DFT results

PBEsol predicts that the (1 1 0) surface of Cu<sub>2</sub>LiSi in Fm-3m (6.0-Å-thick slab) has a surface energy per unit area of 1.3 J m⁻². mBEEF predicts that the (1 1 0) surface of CoRuZrSc in P4mm (9.0-Å-thick slab) has an average DOS within approximately ±0.2 eV of the Fermi level of 0.632 states/eV per atom and a spin polarisation of the electronic states near the Fermi level of -17.71 %. LDA predicts that Zr substituting for Mo (site 2 of 2) in beta′-MoO3 in P21/c (1 in 8) has a total spin magnetic moment of the cell of 2 Bohr magnetons and a highest spin magnetic moment among all atomic sites of 0.634 Bohr magnetons. r²SCAN+SOC predicts that neutral antisite germanium on the palladium sublattice in PdIrGe<sub>2</sub> in Pmn2<sub>1</sub> (32 atoms per supercell, pure elements as reference) (remark: doubtful: it includes the strain energy of another functional's geometry) has a defect formation energy of 2.7 eV. LDA gives a mercury atom occupying an indium lattice site (site 1 of 2) in AlInScN<sub>3</sub> in P3m1 (1-in-6 replacement) (remark: doubtful: it includes the strain energy of another functional's geometry) a substitution energy E<sub>sub</sub> of 3.3 eV. r2SCAN predicts that a neutral interstitial helium atom in InAgRbCl<sub>6</sub> in C2 (27 atoms per supercell, pure elements as reference) has a defect formation energy of 0.1 eV. r2SCAN predicts that Na substituting for Zr (site 1 of 2) in Hf2Zr2NbN5 in C2 (1 in 6) has an average DOS within approximately ±0.4 eV of the Fermi level of 0.268 states/eV per atom. r2SCAN gives the (0 0 1) surface of Nb<sub>4</sub>TaSe<sub>2</sub>S<sub>2</sub> in C2/m (13.9-Å-thick slab) an E<sub>vac</sub> − E<sub>F</sub> of 4.1 eV. PBEsol predicts that a tin atom occupying a cobalt lattice site (12-fold site) in Al<sub>5</sub>Co<sub>2</sub> in P6<sub>3</sub>/mmc (1-in-8 replacement) has a substitution energy E<sub>sub</sub> of 4.0 eV. EAM (force field) predicts that Au<sub>4</sub>Ni<sub>5</sub> in I4/mmm has a K<sub>0</sub> of 137 GPa. r2SCAN gives a neutral In vacancy (site 2 of 3) in Sr2AuIn3 in Cm (24-atom cell, from the pure elements) a defect formation energy of 1.5 eV. GW (G₀W₀@PBEsol) gives a neutral tellurium interstitial in AgLaSrS<sub>2</sub>Te in Cmcm (36-atom simulation cell) a calculated largest E<sub>g</sub> near the Fermi energy of 1.907 eV and a calculated highest occupied to lowest unoccupied eigenvalue gap of 1.907 eV. PET-OMAD-S (machine-learned potential) predicts that the (0 1 0) surface of BaN<sub>6</sub> (barium diazide) in P2<sub>1</sub>/m (4.3-Å-thick slab) has a surface energy per unit area of 0.2 J m⁻². HISS predicts that WNbS<sub>2</sub>Se<sub>2</sub> in Cm has an average DOS within approximately ±0.4 eV of the Fermi level of 0.272 states/eV per atom. r2SCAN gives a cesium atom occupying a barium lattice site in InAg<sub>2</sub>MgBa in I-4m2 (1-in-5 replacement) an average DOS within approximately ±0.4 eV of the Fermi level of 0.529 states/eV per atom. r2SCAN gives As substituting for C in K2PtC6N6 in P-31m (1 in 18) a calculated largest E<sub>g</sub> near the Fermi energy of 1.480 eV and a calculated highest occupied to lowest unoccupied eigenvalue gap of 1.480 eV. HISS gives the (0 1 0) surface of CuV<sub>3</sub> in Cmmm (9.7-Å-thick slab) (remark: doubtful: it includes the strain energy of another functional's geometry) a surface energy per unit area of 2.5 J m⁻². r2SCAN predicts that a neutral indium-site vacancy in In<sub>4</sub>AsSb<sub>3</sub> in I-42m (32 atoms per supercell, pure elements as reference) (remark: doubtful) has a defect formation energy of 2.8 eV. TM predicts that the (11-20) surface of NiCoMo in P3m1 (6.5-Å-thick slab) has a net magnetic moment μ of 0.5 μB per atom. LDA predicts that a nitrogen atom occupying a carbon lattice site in UB<sub>2</sub>C in R-3m (1-in-6 replacement) (remark: doubtful: it includes the strain energy of another functional's geometry) has a substitution energy E<sub>sub</sub> of -2.0 eV. HSE12 gives the (1 1 0) surface of CrKCs<sub>2</sub>Br<sub>6</sub> in Fm-3m (7.9-Å-thick slab) an electron affinity of 3.4 eV. optB88-vdW gives the (110) surface of MgHfIr2 in Fm-3m (11.2 Å film) (remark: doubtful: it includes the strain energy of another functional's geometry) a surface energy per unit area of 2.1 J m⁻². PBEsol gives an indium atom occupying a lead lattice site (site 1 of 6) in Pb<sub>6</sub>SSe<sub>2</sub>Te<sub>3</sub> in P3m1 (1-in-18 replacement) (remark: doubtful) a total spin magnetic moment of the cell of 0.328 Bohr magnetons and a highest spin magnetic moment among all atomic sites of 0.070 Bohr magnetons. PBEsol predicts that NiFeBaP<sub>2</sub>O<sub>8</sub> in R3 has a formation energy per atom of -2.1 eV per atom.